First-principles data

monoclinic Ga3BN2As2 in #6 by DFT (r2SCAN) -> mean distance between the B site and its first-shell neighbors 1.537 Å
trigonal B3NP2 in #156 by DFT (r2SCAN) (remark: doubtful: the result may have an error that comes from the set-up or the analysis) -> mean distance between the B site and its first-shell neighbors 1.841 Å
monoclinic B3AsSb2 in #8 by DFT (PBEsol) -> mean distance between the B site and its first-shell neighbors 2.651 Å